Calculated properties

* amorphous Al2O3 with 7.2 OH/nm², reaction Mo(C6H6)2 → Mo(C6H6)* + C6H6 at a full inhibitor layer of (dimethylamino)trimethylsilane (bound by SiMe3(NMe2) + H* → SiC3H9* + C2H7N; 2.7 per nm²), less one molecule per cell,, 1.11 nm² supercell: HSE06-D3(BJ)//r2SCAN+rVV10 (remark: not checked against measurements; a structure isn't fully relaxed; from a constrained structure, not a true saddle; one patch of a glass that a learned potential made; the slab has a lower form; the true top may be higher) apparent barrier (transition state vs. separated reactants) 0.41 eV, transition-state destabilization by the inhibitor (positive if raised), inhibited minus uninhibited surface at their respective best sites -0.40 eV
* amorphous mixed oxide of indium, gallium and zinc in the atomic proportions 1:3:2, Zn atom (bonded to 4 O; 2.40 Å from the defect) at interstitial H (charge -1; as a hydroxyl; nearest metals Zn at 2.4 Å, Zn at 2.5 Å, Ga at 2.5 Å, Zn at 2.8 Å and In at 3.1 Å): r2SCAN (remark: such values missed their lab check; a learned potential made the glass; metals trap two of the electrons, and in HSE06 such forms are almost never as stable as charge +1; includes a lasting rearrangement of the glass; the sign means little, as η is near 1) ⁶⁷Zn C_Q 16.9 MHz, η (EFG) 0.99
* surface reaction SiCl2CH3_ads → CH3_ads + SiCl2_ads over Ni(111): r2SCAN+rVV10//rev-vdW-DF2 (remark: the same calculation in rev-vdW-DF2 missed its lab check) activation energy from the adsorbed reactant 0.83 eV
* gaseous AlHEt2, name: diethylhydridoaluminium: ωB97M-V//ωB97X-D3(BJ) (remark: the ion is at best metastable) aluminum 3p content of the orbital containing the added electron in the relaxed negative ion 65 %, aluminum 3s content of the orbital containing the added electron in the relaxed negative ion 12 %, hydrogen 1s content of the orbital containing the added electron in the relaxed negative ion 7 %, carbon 2p content of the orbital containing the added electron in the relaxed negative ion 4 %, excess-electron MO fraction outside the free atoms' occupied AO shells (optimized anion) 10 %, rms radius of the anion orbital holding the extra electron after geometry relaxation 2.4 Å
* monoclinic (P21/c) ZrO2 with La on 3.12% of cation sites and Cl on 1.56% of anion sites, relaxed lattice parameters and positions (zero stress), one Zr31LaO63Cl SQS, no configurational averaging: r2SCAN+rVV10 effective coordination number around La 6.0, average bond distance of La to its bonded neighbors 2.354 Å, effective coordination number around Zr 6.7, average bond distance of Zr to its bonded neighbors 2.147 Å, effective coordination number around O 3.4, average bond distance of O to its bonded neighbors 2.150 Å
* amorphous mixed oxide of indium, gallium and zinc in the atomic proportions 1:2:1, Zn atom (bonded to 4 O; 2.88 Å from the defect) at interstitial H (charge -1; as a hydroxyl; nearest metals Zn at 2.3 Å, Ga at 2.4 Å, Zn at 2.9 Å, In at 2.9 Å and Ga at 3.0 Å): r2SCAN (remark: not checked against measurements; a learned potential made the glass; metals trap two of the electrons, and in HSE06 such forms are almost never as stable as charge +1; includes a lasting rearrangement of the glass; without the cell's charged background, about 0.2 eV higher per unit of positive charge; with the core hole its sign may differ) initial-state chemical shift of the Zn 1s binding energy from its mean in the defect-free film 0.02 eV, initial-state Zn 1s core-level binding energy shift relative to the same atom in the defect-free structure -0.06 eV
* Si–H bond cleavage in Si(OH)F2-H by F⁻ in aqueous solution, extra explicit waters: 3, etchant: 1 M, mechanism: associative: LC-ωPBE-D3(BJ)/SMD//B3LYP-D4 (remark: this method missed its lab check; the change with temperature is unreliable) log10 of the pseudo-first-order Eyring rate constant per bond in s⁻¹ at 80 °C and 1 mol/L etchant -2.1
* otherwise H-covered Si(110), reaction SiH3CH3(g) → SiH2CH3* + H* (dissociative adsorption) at two bonded surface atoms (bare Si and bare Si), 1.25 nm² cell: HSE06-D3(BJ)//r2SCAN+rVV10 with a ωB97M-V cluster correction (remark: not checked against measurements) precursor-state adsorption energy before reaction (negative = bound) -0.55 eV, product energy referenced to the separated reactants -2.41 eV
* m-hafnium(IV) oxide, Re dopant on a Hf site, total magnetization (μB): 2 for q = +1, 3 for q = 0: DD-r2SCAN (remark: a lower electronic state was found; the host also self-traps holes; from an extrapolated curve; such barriers missed their lab check, and real ones can be far lower) classical activation energy for hole capture at charge 0, from the CC diagram 0.79 eV
* gas-phase dissociative ionization e⁻ + SiF3(OPh) → SiF3⁺ + OPh + 2 e⁻: ωB97M-V//ωB97X-D3(BJ) (remark: not checked against measurements) thermochemical reaction threshold ΔE(0 K) 13.61 eV
* hydrogen adatom on a clean tungsten (110) surface, θ = 0.88 nm⁻²: rev-vdW-DF2 (remark: the same calculation in r2SCAN+rVV10 missed its lab check) Ead (negative values indicate attraction to the surface) -3.16 eV, E(adsorbate/surface) − E(surface) − ½E(H2) -0.73 eV
* reactant complex of the gas-phase abstraction Ir(EtCp)(cod) + OH → Ir(cyclo[C(CHCH3)CHCHCHCH])(cod) + H2O, doublet; cod: 1,5-cyclooctadiene: PBE0-D3(BJ)//ωB97X-D3(BJ) (remark: not checked against measurements) ΔH_298 with respect to the isolated reactants -104.5 kJ mol⁻¹